Simulation summary

clean NiSi(010) surface (indexed in Pnma with b as the shortest axis), surface Si atom (bonded to 4 Ni and Si, and to Si of the adsorbate; 0.1 Å above the adsorbate-free surface's top heavy atom) beside intact adsorbed SiCl4, surface concentration Γ = 0.89 nm⁻²
functional: RPBE ΔSCF on r²SCAN+rVV10 geometries
remark: its lab check passed, but had no case like this; the thin slab distorts; the surface is metastable, as it has a lower form; at best metastable, as a reacted form is lower
Fermi-referenced Si 2p3/2 XPS binding energy calibrated to a single measured peak: 99.37 eV
binding energy offset of the silicon 2p3/2 photoemission peak from the substrate's own peak: -0.30 eV